Calculated properties

4H-SiC (space group P63mc), Mo on Si's site, on the quasi-cubic site of Si, net spin 0 μB at charge +2 and 1 μB at charge +1; HISS; mass-weighted displacement ΔQ between the charge states (+2/+1) 0.63 amu^½ Å; largest displacement of an atom between the charge states (+2/+1) 0.05 Å
interstitial O near the interface of amorphous HfO2 on amorphous In3GaZn2O8, 5.8 Å into the amorphous In3GaZn2O8 from interface 2, bonded to 1 O at charge +2, bonded to 1 Ga + 2 In + 1 Zn at charge -2; HSE06 (remark: one site in one model; the glass itself may hold the carrier; the defect moves or rebonds away from this site; not converged with the cell's size; this method missed its lab check; includes rebonding); mass-weighted displacement ΔQ between the charge states (0/-2) 14.8 amu^½ Å
beta-silicon nitride, P_N center, 3-fold Si-coordinated N site, mean distance 1.74 Å, total magnetic moment 1 μB for q = -1 and 0 μB for q = -2, metastable configuration for q = -1; DD-r2SCAN (remark: one charge is never the lowest (negative U)); mass-weighted displacement ΔQ between the charge states (-1/-2) 2.14 amu^½ Å; largest displacement of an atom between the charge states (-1/-2) 0.35 Å
wurtzite gallium nitride (space group P6₃mc, #186), Fᵢ center, net magnetization 1 μB (q = 0), 0 μB (q = -1); DD-r2SCAN (remark: one charge is never the lowest (negative U)); mass-weighted displacement ΔQ between the charge states (0/-1) 5.69 amu^½ Å; largest displacement of an atom between the charge states (0/-1) 0.55 Å
InGaZnO4 (space group P2/m), interstitial H next to interstitial O, with its cations ordered, net spin 1 μB at charge +2 and 0 μB at charge +1, in a metastable form at charge +1; DD-r2SCAN (remark: the pair isn't bound at some charges); mass-weighted displacement ΔQ between the charge states (+2/+1) 4.09 amu^½ Å; largest displacement of an atom between the charge states (+2/+1) 1.07 Å
hafnon (hafnium silicate), Va_Si center, spin magnetic moments of 1 and 0 μB in charge states -3 and -4, respectively, metastable in charge state -4; DD-r2SCAN (remark: one charge is never the lowest (negative U)); mass-weighted displacement ΔQ between the charge states (-3/-4) 4.62 amu^½ Å; largest displacement of an atom between the charge states (-3/-4) 0.27 Å
a-Al₂O₃/a-InGa₃Zn₂O₈ interface with a nearby oxygen vacancy, 1.6 Å deep in the a-InGa₃Zn₂O₈ layer measured from interface 2, bonded to 1 Ga and 2 Zn; HSE06 (remark: one site in one model; one charge is only metastable; the glass itself may hold the carrier; includes a wider rearrangement of the stack; a lower structure may be missing; this method missed its lab check; includes rebonding); mass-weighted displacement ΔQ between the charge states (+2/0) 22.2 amu^½ Å
ordered Hf₀.₅Zr₀.₅O₂ (space group Pc, #7), Va_O center, O position, neighbour shell 2 Hf + 2 Zr averaging 2.19 Å, spin moment 0 μB at q = 0, 1 μB at q = -1, metastable at q = 0; HISS; mass-weighted displacement ΔQ between the charge states (0/-1) 2.24 amu^½ Å; largest displacement of an atom between the charge states (0/-1) 0.14 Å
diamond cubic silicon, Rh_Si center, net magnetization 0 μB (q = +1), 1 μB (q = 0); r2SCAN; mass-weighted displacement ΔQ between the charge states (+1/0) 2.13 amu^½ Å; largest displacement of an atom between the charge states (+1/0) 0.13 Å
interstitial H near the interface of nitrided SiO2 on the polar faces of 4H-SiC, 1.2 Å into the amorphous SiO2 from interface 2, the C face, (000-1), of 4H-SiC against nitrided SiO2, bonded to 1 N at charge +1, bonded to 1 O at charge -1; HSE06 (remark: one site in one model; a metastable level; the H stays a proton, with its electrons on the stack's own atoms; its depth differs with its charge; this method missed its lab check; includes rebonding); mass-weighted displacement ΔQ between the charge states (+1/0) 6.2 amu^½ Å
monoclinic hafnia (space group P2₁/c, #14), Ruᵢ center, net magnetization 2 μB (q = +2), 1 μB (q = +1); HSE06 (remark: the spin is unsure); mass-weighted displacement ΔQ between the charge states (+2/+1) 1.77 amu^½ Å; largest displacement of an atom between the charge states (+2/+1) 0.08 Å
alpha-quartz SiO2 (space group P3221), interstitial Ag, net spin 1 μB at charge 0 and 0 μB at charge -1, in a metastable form at charge 0; r2SCAN (remark: one charge is never the lowest (negative U)); mass-weighted displacement ΔQ between the charge states (0/-1) 2.32 amu^½ Å; largest displacement of an atom between the charge states (0/-1) 0.17 Å
interstitial H near the interface of amorphous Al2O3 on amorphous InGaZn4O7, 2.1 Å into the amorphous InGaZn4O7 from interface 2, bonded to 1 O at charge +1, bonded to 1 O at charge -1; HSE06 (remark: one site in one model; one charge is only metastable; the glass itself may hold the carrier; includes a wider rearrangement of the stack; the H stays a proton, with its electrons on the stack's own atoms; not converged with the cell's size; its depth differs with its charge; this method missed its lab check; includes rebonding); mass-weighted displacement ΔQ between the charge states (+1/-1) 17.2 amu^½ Å
vacant O site near the amorphous HfO₂/monolayer WS₂ interface, site in the amorphous HfO₂ film, 4.2 Å off interface 1, CN = 3 (Hf); HSE06+D3(BJ) (remark: one site in one model; one charge is only metastable; a lower structure may be missing; this method missed its lab check; includes rebonding); mass-weighted displacement ΔQ between the charge states (+2/0) 13.9 amu^½ Å
V_O near the SiO₂/Si₃N₄ interface, site in the amorphous SiO₂ film, 2.6 Å off interface 2, CN = 2 (Si); HSE06 (remark: one site in one model; a metastable level; not converged with the cell's size; this method missed its lab check; includes rebonding); mass-weighted displacement ΔQ between the charge states (+2/+1) 8.4 amu^½ Å
diamond-cubic germanium (space group Fd-3m, #227), Pt_Ge center, net magnetization 0 μB (q = 0), 1 μB (q = -1); r2SCAN (remark: the spin is unsure); mass-weighted displacement ΔQ between the charge states (0/-1) 3.07 amu^½ Å; largest displacement of an atom between the charge states (0/-1) 0.11 Å
CuAu-type In₀.₅Ga₀.₅As, Va_Ga center, net magnetization 1 μB (q = -2), 0 μB (q = -3); HISS; mass-weighted displacement ΔQ between the charge states (-2/-3) 5.10 amu^½ Å; largest displacement of an atom between the charge states (-2/-3) 0.41 Å
monoclinic gallium(III) oxide, Cᵢ center, net magnetization 0 μB (q = +4), 1 μB (q = +3); DD-r2SCAN (remark: one charge is never the lowest (negative U)); mass-weighted displacement ΔQ between the charge states (+4/+3) 3.02 amu^½ Å; largest displacement of an atom between the charge states (+4/+3) 0.23 Å
monoclinic zirconium dioxide, Te_O center, 3-fold Zr-coordinated O site, mean distance 2.09 Å, total magnetic moment 1 μB for q = +3 and 0 μB for q = +2, metastable configuration for q = +3; r2SCAN (remark: it has rearranged away from the named sites; one charge is never the lowest (negative U)); mass-weighted displacement ΔQ between the charge states (+3/+2) 2.08 amu^½ Å; largest displacement of an atom between the charge states (+3/+2) 0.16 Å
a-Al₂O₃/a-SiO₂ interface with a nearby oxygen vacancy, site in the amorphous Al₂O₃ film, 2.6 Å off interface 1, CN = 3 (Al); HSE06 (remark: one site in one model; one charge is only metastable; the glass itself may hold the carrier; not converged with the cell's size; this method missed its lab check; includes rebonding); mass-weighted displacement ΔQ between the charge states (0/-2) 14.7 amu^½ Å
V_O near an interface of HfO₂/SiO₂/Si(110), 1.0 Å into the amorphous SiO2 from interface 2, the first interface of SiO2 with HfO2, at a site bonded to 2 Hf + 1 Si; HSE06 (remark: one site in one model; a metastable level; includes a wider rearrangement of the stack; this method missed its lab check; includes rebonding); mass-weighted displacement ΔQ between the charge states (+2/+1) 13.7 amu^½ Å
hexagonal lanthana, Mn_La center, spin magnetic moments of 3 and 4 μB in charge states +1 and 0, respectively, metastable in charge state +1; HISS (remark: one charge is never the lowest (negative U); may be a broken-symmetry spin state); mass-weighted displacement ΔQ between the charge states (+1/0) 3.69 amu^½ Å; largest displacement of an atom between the charge states (+1/0) 0.20 Å
zinc-blende Si₀.₅Ge₀.₅ (space group F-43m, #216), Siᵢ center, chemically ordered alloy, total spin moment of 1 μ_B in the +1 charge state and 0 μ_B in the 0 charge state; r2SCAN (remark: one charge is never the lowest (negative U); one charge would lose its carrier to a band); mass-weighted displacement ΔQ between the charge states (+1/0) 5.48 amu^½ Å; largest displacement of an atom between the charge states (+1/0) 0.71 Å
•Si≡O3 defect near the SiO₂/Si(001) interface, distance from interface 1 into the amorphous SiO₂: 3.1 Å; HSE06 (remark: one site in one model; this method missed its lab check; includes rebonding); mass-weighted displacement ΔQ between the charge states (+1/0) 7.8 amu^½ Å
wurtzite aluminum nitride, N_Al center, spin magnetic moments of 0 and 1 μB in charge states 0 and -1, respectively, metastable in charge state 0; r2SCAN; mass-weighted displacement ΔQ between the charge states (0/-1) 2.17 amu^½ Å; largest displacement of an atom between the charge states (0/-1) 0.40 Å
nitrogen vacancy (V_N) in the vicinity of the Si₄O₅N₂/Si(001) interface, site in the amorphous Si₄O₅N₂ film, 3.4 Å off interface 1, CN = 3 (Si); HSE06 (remark: one site in one model; this method missed its lab check; includes rebonding); mass-weighted displacement ΔQ between the charge states (0/-1) 10.3 amu^½ Å